Relaxed structures from a DFT study of the gas-phase oxidative addition Mo(CH2CHCH2)Cp(CO) + NH3 → MoH(CH2CHCH2)(NH2)Cp(CO)

They can include metastable forms and fragments. Learned potentials proposed many of the starting structures.

A free molecule (9 C, 13 H, 1 Mo, 1 N and 1 O atoms, singlet), relaxed in ωB97X-D3(BJ):
25
pbc="F F F"
Mo 0.008 0.272 0.17
C 0.4 -0.278 2.38
H -0.159 0.145 3.219
H 1.48 -0.126 2.381
C -0.139 -1.429 1.737
H -1.154 -1.752 1.99
C 0.46 -1.972 0.593
H 1.546 -1.997 0.505
H -0.094 -2.743 0.051
C -0.339 -0.579 -1.964
H -0.108 -1.607 -2.237
C -1.569 -0.109 -1.412
H -2.469 -0.698 -1.244
C -1.429 1.309 -1.227
H -2.202 1.994 -0.883
C -0.123 1.695 -1.66
H 0.287 2.702 -1.652
C 0.528 0.531 -2.126
H 1.554 0.481 -2.482
C -1.646 0.676 1.253
O -2.567 0.961 1.874
H 0.461 1.769 0.791
N 2.125 0.187 0.241
H 2.559 -0.502 -0.361
H 2.587 1.07 0.062
